Calculated properties

Calculations on PtNi$_2$Mn [I$\bar{4}$m2, #119] with r²SCAN yield a largest spin moment within a sphere of 3.72 μB.
With r²SCAN, we obtain for AlIn$_2$Mg [I$\bar{4}$m2, #119] a quadrupole coupling size (Al) of 0.303 MHz and a highest NQR line (Al) of 0.091 MHz.